Calculated properties

Q: What does LAK with a full core hole on r2SCAN geometries give for an O atom (neighbours Ga at 1.85 Å (which has 5 O), Ga at 1.94 Å (5 O), In at 2.14 Å (6 O)) in a-InGaO (In:Ga = 1:2) (quenched, defect-free, sample ID 3, 1 eV broadening applied, energy calibrant: measured ZnO peak) (remark: not checked against measurements; a learned potential made the glass)?
A: The peak absorption cross section at the oxygen K edge (1st peak out of 3) is 1.08 Mb, the O K-edge XAS peak cross-section (peak 2 of 3) is 0.72 Mb and the oxygen K-edge X-ray absorption cross section at peak 3 of 3 is 0.53 Mb.

Task: estimate the HSE06 ΔSCF on r2SCAN+rVV10 geometries result for a Zr atom (in C6H18N3Zr; bonded to 3 N, and to 2 N of the surface) of the adsorbed product of the step N-Zr(NEtMe)3* + NH3 → N-Zr(NH2)(NEtMe)2* + HNEtMe (earlier: Zr(NEtMe)4 binds at N-H and loses NEtMe as HNEtMe) on β-Si3N4(0001) with 6.0 NH2 and 6.0 NH per nm² (coverage 0.67 per nm²) (remark: not checked against measurements; the product may have lower forms; less sure for a transition metal in a compound).
Answer: core-level Zr 3d5/2 binding-energy shift (relative to Zr bonded to 4 N in gaseous Zr(NEtMe)4) -1.00 eV

Q: What does ωB97M-V//ωB97X-D3(BJ) give for the gas-phase dissociation MnCp(CO)(PH3)⁺ → MnCp(PH3) + CO⁺ (remark: not checked against measurements; a ground state's spin is unsure)?
A: The E_diss at 0 K is 9.49 eV.

Q: What does r2SCAN give for a fluorine interstitial neighboring a substitutional beryllium impurity at the silicon site in 4H-silicon carbide in P63mc (4H polytype, charge -1, C1 symmetry, local vibrational mode: the 3rd highest of 5, in a phonon gap)?
A: The fraction of the mode's kinetic energy on a C atom 1.80 Å from the defect's Be atom is 0.35, the proportion of the vibrational mode's kinetic energy localised on the beryllium of the defect is 0.24, the fraction of the mode's kinetic energy on a C atom 1.84 Å from the defect's Be atom is 0.10, the fraction of the mode's kinetic energy on a C atom 1.45 Å from the defect's F atom is 0.03 and the polar angle θ of the displacement relative to c (defect Be) is 50 degrees.

Task: estimate the LDA on r2SCAN+rVV10 geometries result for a shorted capacitor of polar (Pca21) Hf0.5Zr0.5O2 (001) between Ta-ended TaN(111) electrodes (8 cation planes thick, ordered alloy, rock-salt TaN strained to fit the film, abrupt single-domain model, polarization counted from cubic fluorite, with 1/2 F added for each outermost cation at its top interface, at the top electrode) (remark: the same calculation in r2SCAN+rVV10 missed its lab check; an electrode reconstructed; includes any change in the interface's bonding).
Answer: electron barrier change ΔΦn upon polarization switching (away from the electrode minus toward it) 0.41 eV

Q: What does rev-vdW-DF2 on r2SCAN+rVV10 geometries give for the reaction Ge-O + HBr → Ge-Br + H-O of one molecule with one Ge-O bond in a-GeO2 (site-averaged over 3 representative bonds) (remark: the same calculation in r2SCAN+rVV10 missed its lab check on reaction energies; a learned potential made the glass; at some sites the attacked bond doesn't fully break)?
A: The ΔE_rxn (vs. free molecule + empty glass, negative = favourable) is 0.35 eV.

Task: estimate the HSE06 result for a substitutional scandium impurity at the zirconium site neighboring a substitutional chlorine impurity at the oxygen site in monoclinic zirconia in P21/c (charge -1, spin 1/2, on the O site with 3 Zr at a mean 2.09 Å, about C1 symmetry, nucleus: Zr with 7 O at 2.05 to 2.30 Å, 5.6 Å from the atom with the most spin) (remark: hardly checked against measurements for such a metal; much of the isotropic part may be the PAW potential's error; the isotropic part is numerically unsure by about 3 MHz; the orbital term is left out, and may be large; the isotropic part lacks core polarization).
Answer: ⁹¹Zr principal hyperfine coupling constant of smallest magnitude -4.91 MHz, A(⁹¹Zr) principal value (middle in magnitude) -5.75 MHz and largest-magnitude principal value of the ⁹¹Zr hyperfine tensor -6.11 MHz

Q: What does PBEsol ΔSCF on HSE06 geometries give for an N atom (bonded to 2 Si at 1.68 to 1.72 Å and 1 Al at 1.86 Å; bonded to the added Al; 2.9 Å into the amorphous Si3N4 from the interface) at a Si dangling bond (backed by three N) with Al in place of the Si (charge -1; spin moment 1 μB; 2.1 Å into the amorphous Si3N4 from the interface) in a stack of SiO2 on Si3N4 (remark: atoms' shifts narrowly missed their lab check; one small model of the interface)?
A: The N 1s chemical shift due to initial-state effects, relative to the same atom in the defect-free system is -1.38 eV and the core-hole screening contribution to the N 1s shift with respect to the same atom in the absence of the defect is -0.16 eV.

Q: What does LDA give for ZrO2 in the antipolar Pbca structure, dual-substituted on the cation sublattice with 6.25% Si and 6.25% Ti (cell and ions relaxed to zero stress, single Zr28Si2Ti2O64 SQS cell) (remark: not checked against measurements; the monoclinic phase is strongly distorted)?
A: The ΔE relative to the monoclinic phase is 54.0 meV per formula unit.

Task: estimate the binary-encounter-Bethe (BEB) theory on G0W0 levels//ωB97X-D3(BJ) result for gaseous Rh(CO)4 (name: tetracarbonylrhodium) (remark: not checked against measurements).
Answer: rate coefficient for ionization by electron impact (Maxwell–Boltzmann distribution, k_BT_e = 2 eV) 6.5e-16 m³/s, rate coefficient for ionization by electron impact (Maxwell–Boltzmann distribution, k_BT_e = 3 eV) 4.1e-15 m³/s, rate coefficient for ionization by electron impact (Maxwell–Boltzmann distribution, k_BT_e = 5 eV) 2.3e-14 m³/s and rate coefficient for ionization by electron impact (Maxwell–Boltzmann distribution, k_BT_e = 10 eV) 1.1e-13 m³/s

Q: What does r2SCAN+rVV10 give for the reaction O-Fe(C5H5)* + H2S → O-Fe(SH)* + CpH (co-reactant's ligand exchange; following O-H* + FeCp2 → O-Fe(C5H5)* + CpH; the grafted Fe is bonded to one O and one OH of the surface) on α-cristobalite SiO2(101) with 4.9 single silanols per nm² (1.63 nm² cell)?
A: The R(H-C) in the transition-state geometry, new bond is 1.48 Å, the R(Fe-S) in the transition-state geometry, new bond is 2.41 Å, the R(S-H) in the transition-state geometry, bond broken is 1.61 Å, the length of the shortest of 5 scissile Fe–C bonds in the TS geometry is 2.22 Å, the length of the longest of 5 scissile Fe–C bonds in the TS geometry is 3.04 Å and the lower bound on the size of the imaginary frequency along the reaction coordinate at the TS is 816 cm⁻¹.

Task: estimate the harmonic transition-state theory on r2SCAN+rVV10//rev-vdW-DF2 result for the dissociation of adsorbed HCOOH into adsorbed HCOO and H on CH2CHCHCH2-precovered Mo(110) (1.8 CH2CHCHCH2 per nm²) (1.12 nm² surface supercell) (remark: the same calculation in rev-vdW-DF2 missed its lab check on clean surfaces' barriers; the layer has a lower arrangement that the search missed).
Answer: base-10 logarithm of the forward reaction rate constant in s⁻¹ at 200 °C 9.2, base-10 logarithm of the forward reaction rate constant in s⁻¹ at 300 °C 9.9, base-10 logarithm of the forward reaction rate constant in s⁻¹ at 400 °C 10.4 and common logarithm of the rate constant of the back reaction in s⁻¹ per site, at 300 °C and unit coverages -5.1

Task: estimate the PBEsol + harmonic transition-state theory on rescaled r2SCAN geometries and vibrations result for migration of the oxygen interstitial in tantalum disilicide (TaSi2) in P6222 (fastest diffusion direction, in the (001) plane, p(H2O) = p(H2) = 1 bar, assuming a dilute solution and no compound formation) (remark: not checked against measurements; reaching this path from the most stable site may cost more).
Answer: base-10 logarithm of the permeability in atoms per meter per second at 100 °C -18.5, base-10 logarithm of the permeability in atoms per meter per second at 400 °C -1.2 and base-10 logarithm of the permeability in atoms per meter per second at 800 °C 6.9

Q: What does harmonic transition-state theory on RPBE//rev-vdW-DF2 give for chlorine-assisted activation H2* + Cl* → HCl* + H* on Ir(111) precovered with 7.8 Cl per nm² (1.03 nm² surface supercell) (remark: the layer rearranges into a higher form than its reference, and a lower one may exist; the search may have missed a lower arrangement of the layer)?
A: The log10 of the forward rate constant in s⁻¹ at 200 °C, per site at unit coverages is 9.4, the log10 of the forward rate constant in s⁻¹ at 300 °C, per site at unit coverages is 10.0, the log10 of the forward rate constant in s⁻¹ at 400 °C, per site at unit coverages is 10.4 and the common logarithm of the rate constant of the back reaction in s⁻¹ per site, at 300 °C and unit coverages is 2.5.

Task: estimate the HSE06 result for a Ge dangling bond (backed by two Si and one Ge) with added NH2 near the interface of SiO2 on relaxed Si0.5Ge0.5(001) (0.9 Å into the Si0.5Ge0.5 from interface 1) (remark: one site in one model; one charge is only metastable; a lower structure may be missing; the passivant also bonds to other atoms; its rebonding leaves an atom further out short of a bond; this method missed its lab check).
Answer: E(+2/+1) − EV, with EV of Si0.5Ge0.5 -0.24 eV and E(+1/0) − EV, with EV of Si0.5Ge0.5 -0.09 eV

Task: estimate the HSE06 on r2SCAN geometries result for an O atom (bonded to 1 In and 2 Ga; 2.95 Å from the defect) at an O vacancy holding one H (charge +1; as H on metal; the missing O was bonded to 1 In, 1 Ga and 1 Zn; nearest metals Ga at 1.9 Å, Zn at 1.9 Å, In at 2.2 Å, Ga at 3.5 Å and Ga at 3.5 Å) in InGaZnO4 quenched into the amorphous state at 3 K ps⁻¹ (remark: such values missed their lab check; a learned potential made the glass).
Answer: oxygen-17 quadrupolar coupling C_Q 5.88 MHz

Q: What does HSE06 give for a hydrogen interstitial neighboring a substitutional hafnium impurity at the aluminum site in 2H-aluminum nitride (charge +1, spin 1/2, about Cs symmetry, nucleus: H with 2 Al at 2.00 to 2.01 Å, 4 N at 2.04 to 2.29 Å and 1 Hf at 2.08 Å, part of the defect and with the most spin) (remark: this charge is never the stable one)?
A: The ¹H Fermi contact coupling is 1033 MHz, the ¹H anisotropic hyperfine constant b (A∥ = a + 2b) is 3.99 MHz, the local spin population from Voronoi analysis is 0.504 electrons, the s-orbital spin population in the atom's PAW sphere is 0.271 electrons and the p-orbital spin population in the atom's PAW sphere is 0.003 electrons.

Q: What does r2SCAN+rVV10 give for Al/Ta co-doped tetragonal HfO2 (P42/nmc) with 6.25% Al and 6.25% Ta on the cation sites (epitaxially strained to the (001) plane of the polar phase at +2% biaxial strain, in its own lowest-energy orientation, single Hf28Al2Ta2O64 SQS) (remark: this method missed its lab check; the tetragonal cell is distorted, and is tetragonal only on average)?
A: The energy difference ΔE w.r.t. the monoclinic (m) film is 89.2 meV per formula unit.

Task: estimate the r2SCAN ΔSCF on r2SCAN+rVV10 geometries result for a Ti atom (bonded to 4 O, and to O of the surface) of intact adsorbed Ti(OEt)4 on hydroxylated (0001) surface of α-Al2O3 with a bridging OH density of 15.3 nm⁻² (coverage = 0.73/nm2) (remark: not checked against measurements; less sure, as electrons probably drifted into a level that the hole pulls down; less sure for a transition metal in a compound).
Answer: core-level Ti 2p3/2 binding-energy shift (relative to Ti bonded to 4 O in gaseous Ti(OEt)4) -0.31 eV and final-state (screening) part of the Ti 2p3/2 shift (relative to Ti bonded to 4 O in gaseous Ti(OEt)4) -1.04 eV

Q: What does r2SCAN-D4/SMD//B3LYP-D4 give for the wet-chemical oxidation of the silicon–germanium bond in Si(OH)F2–GeH3 (SiGe cluster model) by aqueous peracetic acid (stepwise oxidative pathway, 1 M etchant, 3 added explicit waters) (remark: this method missed its lab check)?
A: The reactant-complex free energy at 25 °C, referenced to the free reactants is 13.8 kJ/mol, the ΔG at 25 °C from the separated reactants to the first transition state (Si–O bond formation with hydrogen transfer) is 36.6 kJ/mol, the ΔGIM relative to the sum of the isolated reactants (adduct intermediate, T = 25 °C) is 14.8 kJ/mol, the relative free energy ΔG of transition state 2 (Ge–O formation with rupture of Si–Ge and O–O) at 25 °C with the separated reactants taken as zero is 10.6 kJ/mol and the relative free energy of the product complex (PC) at 25 °C, with the sum of the isolated reactants set to zero is -453.7 kJ/mol.

Task: estimate the r2SCAN molecular dynamics result for the recoil ejection of H from the surface of H-terminated Si(111) with an additional 1.7 H per nm² (outermost H atom with 1 H-Si bond to the surface, 3.591 eV recoil along the outward surface normal, 1.15 nm² cell, 0 K, single trajectory).
Answer: H rise (t = 2.18 fs) 0.53 Å, H rise (t = 5.09 fs) 1.05 Å, H rise (t = 9.58 fs) 1.57 Å and H rise (t = 14.97 fs) 2.01 Å

Q: What does r2SCAN+rVV10 give for the clean Al(100) surface after uptake of 12.6 N atoms/nm² (surface unit cell of 1.27 nm²) (remark: a rebuilt layer, which a real surface needn't reach; this method missed its lab check on level shifts)?
A: The work function Φ is 3.60 eV and the work function change relative to the unmodified surface is -0.82 eV.

Q: What does harmonic transition-state theory on rev-vdW-DF2 give for the reaction Ru(chd)(CO)3* → Ru(chd)(CO)2* + CO* on Ru(0001) precovered with 7.5 CO per nm² (1.59 nm² cell, chd: 1,3-cyclohexadiene) (remark: this method missed its lab check on clean surfaces' barriers; may be too fast, as any rise to the separated fragments isn't counted)?
A: The base-10 logarithm of the forward reaction rate constant in s⁻¹ at 200 °C is 11.2, the base-10 logarithm of the forward reaction rate constant in s⁻¹ at 300 °C is 11.6, the base-10 logarithm of the forward reaction rate constant in s⁻¹ at 400 °C is 11.9 and the log10 of the reactive sticking coefficient at 300 °C, neglecting site blocking by the layer is 0.0.

Q: What does optB88-vdW//rev-vdW-DF2 give for CH3CH2CH2CH* → CH3CH2CH2C* + H* on the Al-terminated Ni2Al3(10-11) surface (remark: the same calculation in rev-vdW-DF2 missed its lab check)?
A: The reaction barrier measured from the adsorbed reactant is 1.37 eV.

Q: What does PBEsol on HSE06 geometries give for Hf on Ga's site with added H (charge +2; 2.3 Å into the amorphous InGaZnO4 from the interface; nearest its centre are O at 1.1 Å, H at 1.4 Å and Hf at 1.4 Å) in a stack of amorphous HfO2 on an amorphous InGaZnO4 substrate (remark: atoms' shifts narrowly missed their lab check; one small model of the interface; includes a wider rearrangement of the stack)?
A: The change in initial-state O 1s binding energy caused by the defect at one atom 1.1 Å from its centre is 0.10 eV, the change in initial-state O 1s binding energy caused by the defect at one atom 2.1 Å from its centre is 0.73 eV, the change in initial-state O 1s binding energy caused by the defect at one atom 2.2 Å from its centre is 0.88 eV, the change in initial-state O 1s binding energy caused by the defect at one atom 2.3 Å from its centre is 1.01 eV, the change in initial-state Zn 2p binding energy caused by the defect at one atom 2.6 Å from its centre is 0.45 eV and the change in initial-state O 1s binding energy caused by the defect at one atom 2.7 Å from its centre is 0.62 eV.

Task: estimate the PBEsol on HSE06 geometries result for a substitutional mercury impurity at the silicon site in zinc-blende SiGe (an ordered alloy, charge +1, spin 3/2, about Td symmetry, nucleus: Si with 4 Ge at 2.40 Å, 7.87 Å from the atom with the most spin, mean of 12 alike) (remark: the ground state is unsure; probably depends on the cell's size; sensitive to the k-mesh).
Answer: local spin population from Voronoi analysis 0.018 electrons

Task: estimate the PBEsol on r2SCAN geometries result for tin diffusion by exchange with a vacancy in titanium diboride (TiB2) in P6/mmm (Ti-site species + V_Ti pair, chemical-potential range cut off by elemental precipitation or spontaneous vacancies, stability against other compounds not imposed) (remark: the same calculation in r2SCAN missed its lab check; may not be converged with the cell's size; an upper bound; diffusion in real samples may be far faster).
Answer: Ea for diffusion, equilibrium cv, Ti-rich 10.94 eV and Ea for diffusion, equilibrium cv, B-rich 7.55 eV

Task: estimate the rev-vdW-DF2 result for Mo5 cluster adsorbed on clean GaN(10-10) (most favorable adsorption geometry found, cluster unreacted with the surface) (remark: the same calculation in r2SCAN+rVV10 missed its lab check; the intact adatom is only metastable; rests on an intact structure that is metastable against reacting with the surface).
Answer: energy cost of splitting off one atom as an isolated adatom 2.18 eV

Q: What does RPBE//rev-vdW-DF2 give for H2O2* → 2 OH* on CO-precovered Rh(111) (9.9 CO/nm²) (1.01 nm² surface supercell) (remark: any barrier to entering the layer is left out)?
A: The Ea,app (from the gas-phase reactant) is 0.66 eV.

Q: What does binary-encounter-Bethe (BEB) theory on Hartree-Fock orbitals with an ωB97M-V threshold give for gaseous SbH(iPr)2 (name: hydridodiisopropylantimony) (remark: this method missed its lab check)?
A: The maximum total electron-impact ionization cross section is 21.3 Å².

Q: What does HSE06 + transition-state theory with a kT/h prefactor give for an In dangling bond (back-bonded to two P and one O) near the Al2O3/In-terminated InP(001) interface (0.4 Å into the InP from interface 2, the lower cation-terminated (001) face of InP against Al2O3, total charge 0, reaction: In-H + H′2 → In-H′ + HH′) (remark: one path at one site in one model; the products have a lower arrangement; not checked against measurements)?
A: The base-10 logarithm of the reverse rate constant (s⁻¹) including zero-point energy at 125 °C is 7.3 and the base-10 logarithm of the reverse rate constant (s⁻¹) including zero-point energy at 400 °C is 9.9.

Task: estimate the BEEF-vdW on rescaled rev-vdW-DF2 geometries result for Ir-substituted Ti5Si3(0001) (one Si replaced in the terminating Si/Ti plane) (remark: the same calculation in rev-vdW-DF2 missed its lab check on pure metals).
Answer: E_f(Ir_Si) with respect to solid Ir and Si 0.47 eV